DFT results

MgZn2O3 [P3m1] | DFT-LDA (remark: doubtful: it includes the strain energy of another functional's geometry) | energy of formation: -2.17 eV/atom